Computed values

We ran r²SCAN on HSE06 geometries on H$_{\mathrm{i}}$-Ta$_{\mathrm{Hf}}$ in HfO$_{4}$Zr (Pc) (polar orthorhombic phase, Hf and Zr in alternate (001) planes, charge +1, spin 1/2, about C1 symmetry, nucleus: Hf with 7 O at 2.08 to 2.21 Å and 1 H at 2.44 Å, 3.85 Å from the atom with the most spin) (remark: this charge is never the stable one) and found that its net spin on the atom (in its Voronoi cell) is 0.006 electrons.
We ran ωB97X-D3(BJ) on the reactant complex of the gas-phase ligand exchange NbH3Cp2 + AlH3 → NbH4Cp + AlH2Cp (S = 0) and found that its Al-C distance (bond that the reaction forms) is 3.17 Å and its Al-C Mayer bond order (bond that the reaction forms) is 0.03.
We ran DD-PBE0 on HSE06 geometries on Sn on Hf's site next to interstitial Li in monoclinic HfO2 (P21/c) (charge 0, spin 1/2, about C1 symmetry, nucleus: O with 2 Hf at 2.03 to 2.12 Å, 1 Sn at 2.18 Å and 1 Li at 2.21 Å, 2.18 Å from the atom with the most spin) (remark: this charge is never the stable one) and found that its isotropic ¹⁷O hyperfine coupling a is -89.9 MHz, its axial ¹⁷O hyperfine coupling b (A∥ = a + 2b) is -11.6 MHz, its quadrupole coupling eQVzz/h of ¹⁷O is -2.41 MHz and its net spin on the atom (in its Voronoi cell) is 0.079 electrons.
We ran HSE06-D3(BJ)//r²SCAN+rVV10 on the reaction Mn* + 2 Cl* + 2 HI(g) → Mn vacancy + MnI2(g) + 2 HCl(g) at a top Mn atom (originally bonded to 5 Cl) on (10$\bar{1}$4)-oriented MnCl$_{2}$ surface (cell area 1.58 nm²) (remark: r2SCAN+rVV10 missed its lab check on which materials etch) and found that its overall reaction energy per atom removed is 2.69 eV.